DFT results

Li2MgSiTe2Se2 [Pc] by the study of doping limits (r2SCAN, against HSE06's band edges) -> p-type doping limit above the valence-band top 0.78 eV, n-type doping limit below the conduction-band bottom 1.31 eV, lower doping limit 0.78 eV